Formula, Symmetry, Case, Functional, Remark, Result
delta-Ni2Al3, No. 164, r2SCAN structure, PBEsol + Boltzmann transport with a constant mean free path, the same calculation in r2SCAN missed its lab check, apparent carrier concentration from the magnitude of the mean Hall coefficient at 295 K 2.87 ×10²² cm⁻³; Hall mobility μ_H at 295 K per nanometer of mean free path 1.61 cm² V⁻¹ s⁻¹
V_Zn at a (21-30) 180° domain wall in wurtzite ZnO, -, "an IDB* with a kink every 2½ cells, whose step moves those kinks, charge -2, one defect per 89 Å² of wall", r2SCAN+rVV10, not checked against measurements, activation energy for motion of an equal area of pristine domain wall 0.491 eV
Mg3Ru2, No. 213, r2SCAN structure, LAK + Boltzmann transport with a constant mean free path, not checked against measurements, "[ρ(B) − ρ(0)]/ρ(0) (orbital, B ⊥ J, mean of three axes, Bλ = 100 T nm) 0.83 %; [ρ(B) − ρ(0)]/ρ(0) (orbital, B ⊥ J, mean of three axes, Bλ = 1000 T nm) 39 %; relative resistivity change from orbital motion in a longitudinal magnetic field, averaged over three axes at Bℓ = 100 T nm 0.49 %; relative resistivity change from orbital motion in a longitudinal magnetic field, averaged over three axes at Bℓ = 1000 T nm 12 %"
electron-impact ion-pair formation from gas-phase GaH3(CO) giving GaH2(CO)⁺ and H⁻, -, -, ωB97M-V//ωB97X-D3(BJ), not checked against measurements, minimum energy thermochemically required for the reaction at 0 K 9.18 eV
perovskite CaTiO3 supercell of 8 formula units with 1 O replaced by N and another 1 by F, -, "lowest arrangement found, stress-free, space group P1, pseudocubic axes a ≤ b ≤ c", DFT-LDA, the same calculation in PBEsol on the r2SCAN+rVV10 structure missed its lab check, a-axis high-frequency permittivity ε_∞ 6.17; high-frequency dielectric constant along b 6.19; ε^∞_cc 6.16
InGaZnO4, P2/m, "Si on Ga's site next to a vacancy of O, with its cations ordered, on the O site with 1 Ga + 3 In neighbours at a mean 2.15 Å, net spin 1 μB at charge +2 and 0 μB at charge +1, in a metastable form at charge +1", r2SCAN meta-GGA, one charge is never the lowest (negative U); the pair isn't bound at some charges; such energies were too low in their lab check, "vertical electron photoionization energy of the defect in charge state +1 0.87 eV; vertical transition energy for radiative hole capture, initial charge state +1 0.92 eV"
HfSe2 monolayer supported on a polar α-In2Se3-like In2S3 monolayer, -, "1×1 on 1×1 cells, the polar layer strained to fit, as the polar layer's dipole switches from away from HfSe2 to toward it", HSE06 on r2SCAN+rVV10 geometries, not checked against measurements, change in valence band offset (HfSe2 VBM minus polar-layer VBM) -1.737 eV; ΔCBO (HfSe2 CBM − polar-layer CBM) -1.641 eV; change in the atom-averaged electrostatic potential difference V(HfSe2) − V(polar layer) 1.702 V
a-GaZnO (Ga:Zn = 1:5), -, "O atom (bonded to 4 Zn; 3.22 Å from the defect) at an O vacancy holding one H (charge +1; as H on metal; the missing O was bonded to 1 Ga and 2 Zn; nearest metals Ga at 1.9 Å, Zn at 2.0 Å, Zn at 2.6 Å, Zn at 2.8 Å and Zn at 2.9 Å)", r2SCAN meta-GGA, "such values missed their lab check; a learned potential made the glass; includes a lasting rearrangement of the glass; the sign means little, as η is near 1", ¹⁷O quadrupole coupling constant (C_Q) -2.40 MHz; quadrupole asymmetry parameter η 0.92
gas-phase reaction NbBr3⁻ → NbBr2⁻ + Br, -, -, ωB97M-V//ωB97X-D3(BJ), not checked against measurements; a ground state's spin is unsure, dissociation energy at 0 K 4.32 eV
unimolecular decomposition of ReBr2(g) to ReBr(g) and Br(g), -, -, B2GP-PLYP-D3(BJ)//ωB97X-D3(BJ), not checked against measurements; a ground state's spin is unsure, 0 K bond dissociation energy 4.17 eV
"wurtzite AlN alloyed with Mg and Ta at 25% and 12.5% of the cation sites, respectively", -, "(0001) film at -3% biaxial strain, one quasi-random Al30Mg12Ta6N48 cell", r2SCAN+rVV10, this method missed its lab check, ε_∞ perpendicular to c 4.74; ion-clamped dielectric constant parallel to c 5.09
wurtzite Ga0.75Sc0.25N with La on 2.08% of the cation sites, -, "stress-free, one quasi-random Ga35Sc12LaN48 cell", r2SCAN+rVV10, not checked against measurements, squared thickness-mode coupling factor k_t² 7.6 %
surface reaction TiF* + H* → Ti* + HF* on the Al-terminated Al3Ti(110) surface, -, -, rev-vdW-DF2, this method missed its lab check; a lower minimum lies just before the saddle, activation energy relative to the separately adsorbed reactants 2.42 eV
NiSi, No. 62, "isolated [010] nanowire with a diameter of 0.6 nm, made, 8 atoms per repeat, as Ni4Si4", PBEsol on rescaled r2SCAN geometries, not checked against measurements, "energy per atom relative to the bulk crystal at 0 K 1.123 eV atom⁻¹; energy relative to bulk, normalised to the nominal surface area (T = 0 K) 2.29 J/m²"
a-InGaO (In:Ga = 1:1), -, "O atom (bonded to 2 In and 2 Ga; 3.58 Å from the defect) at an O vacancy holding two H (charge +2; as one H on metal and a hydroxyl; the missing O was bonded to 1 In and 2 Ga; nearest metals In at 2.0 Å, Ga at 2.2 Å, Ga at 2.2 Å, Ga at 3.2 Å and In at 3.3 Å)", LAK on r2SCAN geometries, such values missed their lab check; a learned potential made the glass; the structure isn't a minimum in HSE06, ¹⁷O quadrupole coupling constant (C_Q) 3.84 MHz
gas-phase reaction La(hmds)3 → La(hmds)2 + hmds, -, hmds: bis(trimethylsilyl)amido, ωB97M(2)//PBE0-D3(BJ), not checked against measurements, bond dissociation enthalpy at 298 K 492.5 kJ/mol
bare W(110), -, "tetrakis(dimethylamido)molybdenum adsorbed on a full inhibitor layer of aniline (bound by aniline → C6H6N* + ½ H2; 2.0 per nm²), less one molecule per cell,, 1.48 nm² cell", r2SCAN+rVV10, not checked against measurements, "adsorption energy of the intact molecule, negative when bound -3.01 eV"
aqueous reaction with reactants H2O2 and Si2H6 and products H2O and SiH3(OSiH3), -, "undissociated molecules at 1 mol/L in pure water, no explicit solvent", PBE0-D3(BJ)/SMD//B3LYP-D4, checked against only a few measurements, ΔG_rxn at 25 °C -475.6 kJ/mol
*Rh(CO)4 → *Rh(CO)3 + *CO on Rh(111) (CO precoverage 4.0 nm⁻²), -, 1.01 nm² cell, rev-vdW-DF2, this method missed its lab check on clean surfaces' barriers; a ligand is bound by another atom than usual, "forward barrier E_a,fwd, referenced to the adsorbed reactant 0.17 eV"
LiMg2Tl, No. 225, r2SCAN structure, r2SCAN + SOC + Boltzmann transport with a constant mean free path, not checked against measurements; the lattice has imaginary phonons at 295 K in one or more functionals, "[ρ(B) − ρ(0)]/ρ(0) (orbital, B ⊥ J, mean of three axes, Bλ = 100 T nm) 1.9 %; [ρ(B) − ρ(0)]/ρ(0) (orbital, B ⊥ J, mean of three axes, Bλ = 1000 T nm) 64 %; relative resistivity change from orbital motion in a longitudinal magnetic field, averaged over three axes at Bℓ = 100 T nm 1.0 %; relative resistivity change from orbital motion in a longitudinal magnetic field, averaged over three axes at Bℓ = 1000 T nm 27 %"
baddeleyite-type HfO2, -, "titanium-nitrogen pair (Ti_Hf–N_O), in its lowest form at each charge", HSE06 hybrid DFT, not checked against measurements, "change in charged-state formation energy at E_F = VBM, q = +3, hydrostatic ΔV/V = -1.5% -6 meV; change in charged-state formation energy at E_F = VBM, q = +3, hydrostatic ΔV/V = +1.5% -39 meV; change in defect formation energy at -2% biaxial strain in the (001) plane for charge state +3, with the Fermi level at the VBM -244 meV; change in defect formation energy at +2% biaxial strain in the (001) plane for charge state +3, with the Fermi level at the VBM -22 meV; ΔE_f (q = +3, E_F = E_VBM) at -1% strain under uniaxial stress along [100] -44 meV; ΔE_f (q = +3, E_F = E_VBM) at +1% strain under uniaxial stress along [100] 34 meV"
aqueous oxidation of the Si-Si bond of SiH2-SiH2 in the ring SiH2(SiH2)4 (a cluster model of amorphous silicon) by HO2⁻, -, "3 further explicit waters, etchant at 1 mol/L, multistep oxidation", ωB97M-V/SMD//B3LYP-D4, this method missed its lab check, "electronic energy change on forming the reactant complex from the isolated reactants -43.4 kJ/mol; relative electronic energy of TS1 (Si–O bond forming, separated reactants = 0) -33.8 kJ/mol; ΔE_el(separated reactants → intermediate adduct) -47.0 kJ/mol; electronic energy of the second transition state relative to the separated reactants (Si-O forms, Si-Si breaks, O-O breaks and H transfer) -1.3 kJ/mol; product complex (PC) electronic energy relative to infinitely separated reactants -554.8 kJ/mol"
HCOOH* → HCOO* + H* on Ir(111) precovered with 11.6 F/nm², -, 1.03 nm² cell, optB88-vdW//rev-vdW-DF2, not checked against measurements, reaction energy at infinite separation of the adsorbed species -0.08 eV
the reaction Co(CH2CCH2)* → Co* + CH2CCH2* on Co(0001), -, -, optB88-vdW//rev-vdW-DF2, this method puts whole depositions too far uphill; the program warned about an electronic state, reaction energy at infinite separation of the adsorbed species 0.18 eV
trimethyl(pyrrolidino)silane adsorbed on amorphous Al2O3 with 7.2 OH per nm², -, "coverage 0.90 per nm², intact", RPBE-D3//r2SCAN+rVV10, "not checked against measurements; one small patch, and a learned potential made the glass; the surface is metastable, as it has a lower form; a bond of the surface opens", "energy of adsorption, negative when adsorption is favorable -1.18 eV"
ScSi, Cmcm, interstitial Sc, r2SCAN meta-GGA, not checked against measurements; uses lower magnetic states in which it wasn't relaxed, ΔV_m along a 5.2 Å³; attempt frequency for hops along the a axis (Vineyard theory) 2.9 THz; modulus of the transition state's imaginary vibrational frequency for the jump along the a axis 2.3 THz
the reaction CH3* → CH2* + H* on Al/Sc-terminated Al3Sc(111), -, -, optB88-vdW//rev-vdW-DF2, the same calculation in rev-vdW-DF2 missed its lab check, "forward barrier E_a,fwd, referenced to the adsorbed reactant 1.04 eV"
gas-phase reaction AlH(CH3)Cl → Al(CH2)Cl + H2, -, -, ωB97M-V//PBE0-D3(BJ), this method missed its lab check on main-group barriers, ΔH‡ at 298 K for one step 316.0 kJ/mol
"V_O defect in amorphous In-Ga-Zn oxide, In/Ga/Zn = 2/1/3", -, 162-atom sample no. 3, HSE06 (relaxed in HSE06) + transition-state theory with r2SCAN prefactors, a learned potential made the glass; not checked against measurements; a lower path may be missing, log₁₀(D / cm² s⁻¹) in charge state +2 at 100 °C -19.9; log₁₀(D / cm² s⁻¹) in charge state +2 at 200 °C -15.8; log₁₀(D / cm² s⁻¹) in charge state +2 at 300 °C -13.2; log₁₀(D / cm² s⁻¹) in charge state +2 at 400 °C -11.4
"NH2/H-terminated AlN(10-10) (one NH2 per surface Al, one H per surface N)", -, "reaction N-AlEt2* + H → N-AlEt(CH2CH2)* + H2 (hydrogen abstraction by a radical; following N-H* + AlEt3 → N-AlEt2* + C2H6; the grafted Al is bonded to one N and one NH2 of the surface), 0.93 nm² cell", r2SCAN+rVV10, not checked against measurements, "forward barrier from the adsorbed state 0.03 eV; energy of the transition state with respect to the infinitely separated reactants -0.02 eV; reverse barrier height measured from the adsorbed product state 0.57 eV; overall barrier height including desorption, max(E_j − E_i) over all states i and later states j 0.07 eV"
gas-phase reaction TeH(OtBu) → TeH(OH) + Me2C=CH2, -, -, transition-state theory on PBE0-D3(BJ), not checked against measurements, log10(k∞/s⁻¹) at 200 °C -9.4; log10(k∞/s⁻¹) at 300 °C -5.3; log10(k∞/s⁻¹) at 400 °C -2.5
4H-SiC, No. 186, "hafnium dopant on a silicon site (Hf_Si), 4H polytype, quasi-cubic (k) Si site, neutral", r2SCAN + T-matrix, not checked against measurements, phonon-scattering resonance frequency f_res 3.3 THz